DFT results

## Ru(0001), with a quarter layer of O in hcp hollows (2×2) versus amorphous SiO2 with 4.1 OH per nm², initial uptake of tricarbonyl(trimethylenemethane)ruthenium with no inhibitor, precursor at 10 Pa
transition-state theory on rev-vdW-DF2//r2SCAN+rVV10 (no better than guessing on published processes) results
remark: this method missed its lab check on sticking probabilities; first steps on ideal surfaces, not a film's selectivity; one patch of a glass that a learned potential made; the limits are for a further step that takes 1 s or no time; the reference surface relaxed to a lower form; the slab has a lower form; this approach missed its lab check on selectivity; uptake on O-covered Ru may be too high
lower limit of log10 of the uptake rate on O-covered Ru over that on SiO2 (250 °C): 7.9
lower limit of log10 of the uptake rate on O-covered Ru over that on SiO2 (350 °C): 7.5
upper limit of log10 of the uptake rate on O-covered Ru over that on SiO2 (250 °C): 10.3
upper limit of log10 of the uptake rate on O-covered Ru over that on SiO2 (350 °C): 11.6